First-principles data

crystal	space group	case	functional	result	experiment
orthorhombic BaMg<sub>2</sub>RhH<sub>8</sub>	Pmmm	-	r²SCAN	density ρ 3.60 g/cm3; energy relative to the most stable decomposition products 35 meV per atom; cohesive energy 2.89 eV per atom; DOS at E<sub>F</sub> 0.13 per eV per atom	-
rhombohedral LiVN<sub>2</sub>	R-3m	-	r²SCAN	density ρ 4.09 g/cm3; energy relative to the most stable decomposition products 91 meV per atom; cohesive energy 4.88 eV per atom	-
monoclinic Ga<sub>2</sub>B<sub>4</sub>O<sub>9</sub>	C2/m	-	r²SCAN	density ρ 3.30 g/cm3; energy relative to the most stable decomposition products 78 meV per atom; cohesive energy 6.07 eV per atom	-
tetragonal HfNb<sub>6</sub>Pt	P4mm	-	r²SCAN	density ρ 10.71 g/cm3; energy relative to the most stable decomposition products 62 meV per atom; cohesive energy 6.57 eV per atom; DOS at E<sub>F</sub> 0.89 per eV per atom	-
TmNi2In	P63/mmc	no spin	r²SCAN	density ρ 9.83 g/cm3; DOS at E<sub>F</sub> 0.713 per eV per atom	-
cubic SrB<sub>6</sub>	Pm-3m	-	r²SCAN	density ρ 3.44 g/cm3; energy relative to the most stable decomposition products -254 meV per atom; cohesive energy 6.09 eV per atom; DOS at E<sub>F</sub> 0.01 per eV per atom	density = 3.42 g/cm³ (X-ray density)
orthorhombic BaIn<sub>2</sub>Te<sub>4</sub>	C222	-	r2SCAN+rVV10	density ρ 5.27 g/cm3; energy relative to the most stable decomposition products 102 meV per atom; cohesive energy 3.36 eV per atom	-
BaBiPo2Te	P21/m	no spin	r2SCAN+rVV10	density ρ 7.83 g/cm3; cohesive energy 3.33 eV per atom; DOS at E<sub>F</sub> 0.236 per eV per atom	-